Simulation summary

crystal; symmetry; case; theory; remark; result
triclinic hafnium zirconium oxide (HfZrO4); P-1, no. 2; substitutional W on the Hf site (W_Hf), ordered structure, atoms exchanged with the bulk elements; rev-vdW-DF2 with HSE06 band edges; not checked against measurements; "defect formation energy E^f for a mid-gap Fermi level 4.79 eV; preferred defect charge q with the electron chemical potential at mid-gap 2 e"
3R-MoS2; R3m; interstitial Cr, with the pure elements as reservoirs; r²SCAN+rVV10 with HSE06 band edges; "a lower state may be missing; not checked against measurements"; "defect formation energy E^f for a mid-gap Fermi level 0.86 eV; preferred defect charge q with the electron chemical potential at mid-gap 1 e"
B-Nb2O5; C2/c, no. 15; substitutional Si on the Nb site (Si_Nb), Δμi = 0 for all elements, relative to the elemental phases; rev-vdW-DF2 with HSE06 band edges; not checked against measurements; "defect formation energy E^f for a mid-gap Fermi level 2.73 eV; preferred defect charge q with the electron chemical potential at mid-gap -1 e"
rhombohedral zinc indium gallium oxide (ZnInGaO4); R3m, no. 160; substitutional Mg on the Ga site (Mg_Ga), Δμi = 0 for all elements, relative to the elemental phases; r²SCAN with HSE06 band edges; not checked against measurements; "defect formation energy E^f for a mid-gap Fermi level -0.27 eV; preferred defect charge q with the electron chemical potential at mid-gap -1 e"
ferroelectric orthorhombic HfO2; -; substitutional Ca on the Hf site (Ca_Hf), Δμi = 0 for all elements, relative to the elemental phases; rev-vdW-DF2 with HSE06 band edges; not checked against measurements; "defect formation energy E^f for a mid-gap Fermi level 2.55 eV; preferred defect charge q with the electron chemical potential at mid-gap -2 e"
cubic Y2O3; Ia-3; interstitial Mg, with the pure elements as reservoirs; r²SCAN with HSE06 band edges; "a lower state may be missing; not checked against measurements"; "defect formation energy E^f for a mid-gap Fermi level -0.12 eV; preferred defect charge q with the electron chemical potential at mid-gap 2 e"
rutile TiO2; -; substitutional Ga on the Ti site (Ga_Ti), Δμi = 0 for all elements, relative to the elemental phases; HSE06; "a hybrid suits this metal reservoir poorly; not checked against measurements"; "defect formation energy E^f for a mid-gap Fermi level 4.77 eV; preferred defect charge q with the electron chemical potential at mid-gap -1 e; ΔEf(q = +1) with the Fermi energy at the VBM 5.64 eV; ΔEf(q = -1) with the Fermi energy at the VBM 6.48 eV"
zinc-blende CdS; -; interstitial O (O_i), Δμi = 0 for all elements, relative to the elemental phases; HSE06; "a lower state may be missing; not checked against measurements"; "defect formation energy E^f for a mid-gap Fermi level 0.35 eV; preferred defect charge q with the electron chemical potential at mid-gap 0.00 e; ΔEf(q = +1) with the Fermi energy at the VBM -0.33 eV; ΔEf(q = 0) with the Fermi energy at the VBM 0.35 eV"